PbSSnTe in R3m, No. 160 by DFT-PBEsol → lowest optical phonon at the zone centre (negative if imaginary) 35.32 cm⁻¹
S₄SnTa in P2/m, No. 10 by optB88-vdW → lowest optical phonon at the zone centre (negative if imaginary) -60.54 cm⁻¹
NbMo2 in Fmmm by DFT-PBEsol → lowest optical phonon at the zone centre (negative if imaginary) 150.2 cm⁻¹
Pt5NiSi3 in Amm2 by PET-OMat-S (machine-learned potential) → lowest optical phonon at the zone centre (negative if imaginary) 40.74 cm⁻¹
PtNiAl3 in P3m1 by SevenNet-l3i5 (machine-learned potential) → lowest optical phonon at the zone centre (negative if imaginary) 133.2 cm⁻¹
TaNbC2 in C2/m by PET-OMat-S (machine-learned potential) → lowest optical phonon at the zone centre (negative if imaginary) 86.82 cm⁻¹
CoHfNiSi₂ in I4̄m2, No. 119 by PET-OMat-S (machine-learned potential) → lowest optical phonon at the zone centre (negative if imaginary) 135.1 cm⁻¹
Ga5P4Sb in Imm2 by DFT-PBE → lowest optical phonon at the zone centre (negative if imaginary) 56.17 cm⁻¹
As₂Ga₅PSb₂ in Imm2, No. 44 by PET-MAD-S 1.6 (machine-learned potential) → lowest optical phonon at the zone centre (negative if imaginary) 57.81 cm⁻¹
Cd₃MgTe₅Zn in R3m, No. 160 by SevenNet-0 (machine-learned potential) → lowest optical phonon at the zone centre (negative if imaginary) 21.36 cm⁻¹
TiW₄ in R3̄m, No. 166 by PET-OMat-S (machine-learned potential) → lowest optical phonon at the zone centre (negative if imaginary) 152.5 cm⁻¹
MoSeTe in Cm, No. 8 by PET-OMAD-S+D3(BJ) (machine-learned potential) → lowest optical phonon at the zone centre (negative if imaginary) 32.39 cm⁻¹
YNbN2S in P-6m2 by PET-OMat-S (machine-learned potential) → lowest optical phonon at the zone centre (negative if imaginary) 61.28 cm⁻¹
CuNiZn₂ in Pmmm, No. 47 by DFT-PBEsol → lowest optical phonon at the zone centre (negative if imaginary) 134.0 cm⁻¹
Cd₂Hg₃Te₆Zn in Cm, No. 8 by Stillinger-Weber (force field) → lowest optical phonon at the zone centre (negative if imaginary) 44.57 cm⁻¹
GeNiPdSi in Pmn2₁, No. 31 by DFT-PBE → lowest optical phonon at the zone centre (negative if imaginary) 94.04 cm⁻¹
GaInSSe in Cm, No. 8 by PET-OMAD-S+D3(BJ) (machine-learned potential) → lowest optical phonon at the zone centre (negative if imaginary) 42.30 cm⁻¹
GaIn₃Sb₄ in Cm, No. 8 by DFT-PBE → lowest optical phonon at the zone centre (negative if imaginary) 32.79 cm⁻¹
B₂NbSc in Pmn2₁, No. 31 by MACE-MPA-0 (machine-learned potential) → lowest optical phonon at the zone centre (negative if imaginary) 165.4 cm⁻¹
MoSi₆W₂ in C222, No. 21 by SevenNet-0 (machine-learned potential) → lowest optical phonon at the zone centre (negative if imaginary) 75.92 cm⁻¹
CuNiRu in I4mm, No. 107 by MACE-MPA-0 (machine-learned potential) → lowest optical phonon at the zone centre (negative if imaginary) 137.3 cm⁻¹
AuCuSn2 in P-3m1 by DFT-PBEsol → lowest optical phonon at the zone centre (negative if imaginary) 85.83 cm⁻¹
PdZnZr₂ in P4/mmm, No. 123 by PET-OMat-S (machine-learned potential) → lowest optical phonon at the zone centre (negative if imaginary) 80.04 cm⁻¹
Al₃AsIn₂P₄ in Imm2, No. 44 by DFT-PBEsol → lowest optical phonon at the zone centre (negative if imaginary) 59.13 cm⁻¹